Computed values

According to r²SCAN, SrIn5 in P6/mmm (+1.12% shear strain between [11-20] and [0001]) has a density of states within about 0.2 eV of the Fermi energy of 0.469 states/eV per atom, a strain-induced change in total energy of 0.204 meV atom⁻¹ and a shear stress τ of 0.206 GPa.
According to HISS, cubic InCuAgSc in #216 (under biaxial strain of +2% in the (001) plane) has a density of states within about 0.2 eV of the Fermi energy of 0.282 states/eV per atom, an average v$_F$ of 7.565 10⁵ m/s, a strain-induced change in total energy of 3.264 meV atom⁻¹ and an average in-plane stress (tensile positive) of 1.520 GPa.
According to HISS, AlHf4N4 in I4/m has a density of states within about 0.2 eV of the Fermi energy of 0.335 states/eV per atom.
According to OFR2, SiSn in R-3m (+1% uniaxial strain along [0001], other dimensions held) has a density of states within about 0.2 eV of the Fermi energy of 0.214 states/eV per atom, an average v$_F$ of 4.529 10⁵ m/s, a strain-induced change in total energy of 0.757 meV atom⁻¹ and a uniaxial normal stress (compression negative) of 1.268 GPa.
According to LDA, YAg2Zn2 in I4/mmm (+2.4% biaxial strain in the (110) plane, other dimensions held) has a density of states within about 0.2 eV of the Fermi energy of 0.563 states/eV per atom.
According to r²SCAN, monoclinic CuRhTi in #15 (under biaxial strain of +3% in the (010) plane) has a density of states within about 0.2 eV of the Fermi energy of 0.488 states/eV per atom, a strain-induced change in total energy of 24.88 meV atom⁻¹ and an average in-plane stress (tensile positive) of 9.095 GPa.
According to LDA, trigonal ordered TiTa$_{0.5}$Nb$_{1.5}$ in #156 has a density of states within about 0.2 eV of the Fermi energy of 1.501 states/eV per atom.
According to PBEsol, W2C in P-31m has a density of states within about 0.2 eV of the Fermi energy of 0.566 states/eV per atom.
According to rev-vdW-DF2, Sn5C3 in R3m has a density of states within about 0.2 eV of the Fermi energy of 0.208 states/eV per atom.
According to BLYP, trigonal Ir$_4$Cu$_3$Ge$_2$ in #164 has a density of states within about 0.2 eV of the Fermi energy of 0.593 states/eV per atom.
At the LDA level, hexagonal ZnSc$_3$N in #176 shows a density of states within about 0.2 eV of the Fermi energy of 0.557 states/eV per atom.
At the PBEsol level, orthorhombic NiCo$_3$V$_2$ in #65 shows a density of states within about 0.2 eV of the Fermi energy of 1.169 states/eV per atom, a Hill-averaged shear modulus G$_H$ of 108.1 GPa, a VRH Young's modulus of 284.6 GPa, a Poisson's ratio (Voigt–Reuss–Hill average) of 0.317, a polycrystalline longitudinal elastic wave velocity v$_l$ of 6.830 km s⁻¹ and an isotropic aggregate V$_S$ of 3.536 km s⁻¹.
At the HSE06 level, rhombohedral Zn$_2$Au$_2$Pd in #166 (under biaxial strain of -1% in the (0001) plane) shows a density of states within about 0.2 eV of the Fermi energy of 0.171 states/eV per atom, a strain-induced change in total energy of 2.368 meV atom⁻¹ and an average in-plane stress (tensile positive) of -2.325 GPa.
According to r²SCAN, hexagonal Nb$_4$B$_2$SnTe in #187 (uniaxially strained by -1.2% along [11-20]) has a density of states within about 0.2 eV of the Fermi energy of 0.389 states/eV per atom, a strain-induced change in total energy of 1.385 meV atom⁻¹ and a uniaxial normal stress (compression negative) of -2.346 GPa.
At the MS2 level, cubic TaTi$_3$O in #221 shows a density of states within about 0.2 eV of the Fermi energy of 0.551 states/eV per atom.
According to TPSS, cubic AgCuYCa in #216 has a density of states within about 0.2 eV of the Fermi energy of 0.735 states/eV per atom and an average v$_F$ of 5.230 10⁵ m/s.